theta-aluminium oxide, interstitial H, charge -1, Cs symmetry, local vibrational mode: the 2nd highest of 3
functional: r2SCAN
harmonic vibrational wavenumber: 1808 cm⁻¹
harmonic LVM frequency ω after D-for-H substitution at the defect: 1298 cm⁻¹

CCHCHCHC adsorbed on Al/Cu-terminated θ-CuAl2(101)
functional: r2SCAN+rVV10//rev-vdW-DF2
remark: the same calculation in rev-vdW-DF2 missed its lab check
reaction energy of formation from gaseous CH<sub>4</sub> and gaseous H<sub>2</sub>: 7.66 eV

the gas-phase ligand exchange NbH3F2 + SiH4 → NbH4F + SiH3F
functional: ωB97X-D3(BJ)
first reactant's reacting Nb–F bond length: 1.85 Å
BO_Mayer(Nb–F) of the reacting bond in reactant 1: 0.96
Nb partial charge in the first reactant (Hirshfeld scheme): 0.81 e
Si–H bond length (reacting bond, second reactant): 1.48 Å
MBO(Si–H) for the reacting bond in the second reactant: 0.96
Hirshfeld (stockholder) charge of silicon in the second reactant: 0.29 e

Cu (copper) [Fm-3m], randomly placed I atoms on Cu sites, 5.8 per 100 lattice sites
functional: PBEsol
remark: the lattice partly rebuilt itself on relaxing; a cell changed shape, which a film might not allow; not fully relaxed
typical d<sub>NN</sub>(I–I): 3.42 Å
typical d<sub>NN</sub>(I→Cu): 2.58 Å
typical d<sub>NN</sub>(Cu–Cu): 2.45 Å

the reaction HCN* → CH* + N* on Si-terminated NbSi2(10-12) precovered with 3.9 Si per nm², 1.53 nm² cell
functional: rev-vdW-DF2
remark: this method missed its lab check on clean surfaces' barriers; the surface itself rearranges; an adsorbed state may be short-lived; the search may have missed a lower arrangement of the layer
reverse E<sub>a</sub> relative to isolated adsorbed products: 2.11 eV

SiO<sub>2</sub>/Si<sub>3</sub>N<sub>4</sub>, N atom (bonded to 2 Si at 1.73 to 1.76 Å and 1 P at 1.76 Å; bonded to the added P; 1.9 Å into the amorphous Si3N4 from the interface) at a Si dangling bond (backed by three N) with P in place of the Si (charge 0; 2.1 Å into the amorphous Si3N4 from the interface) in a stack
functional: r2SCAN ΔSCF on HSE06 geometries
remark: atoms' shifts narrowly missed their lab check; one small model of the interface
N 1s binding energy shift with respect to the same atom without the defect: 0.01 eV

isolated Zr adatom at the B-type step (triangular microfacet) on Pd(111)
functional: transition-state theory on r2SCAN+rVV10 with PBEsol's prefactor
remark: this method missed its lab check on barriers; the adatom is metastable, as it's lower once it enters or rearranges the surface; the program warned about an electronic state; the slab's magnetism may be an artefact
downhill hop rate across the step edge, per path, 25 °C: 1.7e-09 s⁻¹
downhill hop rate across the step edge, per path, 100 °C: 2.7e-05 s⁻¹
downhill hop rate across the step edge, per path, 250 °C: 1.7 s⁻¹
downhill hop rate across the step edge, per path, 400 °C: 760 s⁻¹

Si(110) surface with its remaining dangling bonds terminated by H, reaction BH3(g) → BH2* + H* (dissociative adsorption) at two top atoms that face each other across a trough (bare Si and bare Si), 1.25 nm² cell
functional: r2SCAN+rVV10
remark: this method missed its lab check on barriers; no saddle was found
activation energy relative to the initial point of the path: 0.00 eV

Zr (zirconium) [P6<sub>3</sub>/mmc], B interstitial migration, at the highest saddle for diffusion within the (001) plane, B next to 6 Zr
functional: r2SCAN
remark: rough, from a coarse k-mesh
defect relaxation volume: 8.1 Å³

CoSi<sub>2</sub> (cobalt disilicide) [Fm-3m], randomly placed Ga atoms on Si sites, 2.9 per 100 lattice sites, or 4% of the Si sites
functional: LDA on PBEsol geometries
electronic density of states at the Fermi energy, N(E<sub>F</sub>): 0.37 states/(eV atom)

bare (110) face of GaAs, surface Ga atom (bonded to 3 As, and to O of the adsorbate; 0.2 Å below the adsorbate-free surface's top heavy atom) beside the adsorbed product of the step H2O → OH* + H* (H2O dissociates at a bond to H), coverage 0.74 per nm²
functional: r2SCAN on r2SCAN+rVV10 geometries
remark: the product may have lower forms
ground-state partial charge on Ga from Bader analysis: 1.07 e
final-state Bader charge of Ga, including the core-hole charge: 1.11 e

amorphous mixed oxide of indium, gallium and zinc in the atomic proportions 3:1:2, In atom (bonded to 6 O; 2.81 Å from the defect) at interstitial H (charge -1; as H on metal; nearest metals Zn at 1.7 Å, In at 1.9 Å, In at 2.2 Å, In at 2.8 Å and In at 3.2 Å)
functional: HSE06 on r2SCAN geometries
remark: such values missed their lab check, which had only other elements; a learned potential made the glass; usually not the lowest form at this charge
nuclear quadrupole interaction constant C_Q(¹¹⁵In): -150 MHz